Calculated properties

| crystal | case | theory | remark | result |
|---|---|---|---|---|
| bare monoclinic HfO2(-111) | C atom (bonded to 2 F and 2 C; one of 4 alike) of intact adsorbed octafluorocyclobutane, coverage 0.76 per nm² | PBEsol ΔSCF on r2SCAN+rVV10 geometries | its lab check passed, but had no case like this | C 1s XPS binding energy referred to the vacuum level of the surface before adsorption and calibrated to a single measured peak 296.59 eV |
| clean Co(0001) | C atom (in CH3; bonded to 3 H, and to 3 Co of the surface; one of 2 alike) of reacted InMe3 (split into CH3In (on Co) and 2 × CH3 (on Co)), coverage 1.19 × 10¹⁴ cm⁻² | PBEsol ΔSCF on r2SCAN+rVV10 geometries | its lab check passed, but had no case like this; other products may be lower | C 1s core-level binding energy (CLBE, Fermi-level reference, aligned to one measured peak) 284.01 eV |
| Ir(111) slab with a p(2×2) array of O adatoms in threefold fcc positions (¼ monolayer) | C atom (in C2H5; bonded to 2 H and C, and to O of the surface) of reacted AlEt3 (split into C4H10Al (on Ir and O) and C2H5 (on O)), coverage 0.98 × 10¹⁴ cm⁻² | r2SCAN ΔSCF on r2SCAN+rVV10 geometries | its lab check passed, but had no case like this; other products may be lower | C 1s core-level binding energy (CLBE, Fermi-level reference, aligned to one measured peak) 285.84 eV |
| Si<sub>3</sub>N<sub>4</sub> (amorphous, 4.3 NH<sub>2</sub> + 4.3 NH per nm²) | C atom (bonded to 3 H and N; one of 8 alike) of intact adsorbed Ti(NMe2)4, coverage 0.86 × 10¹⁴ cm⁻² | HSE06 ΔSCF on r2SCAN+rVV10 geometries | its lab check passed, but had no case like this; one small patch, and a learned potential made the glass; the surface is metastable, as it has a lower form; partly dissociated, with a bond stretched by over 18%; a bond of the surface opens | C 1s XPS binding energy referred to the vacuum level of the surface before adsorption and calibrated to a single measured peak 290.03 eV |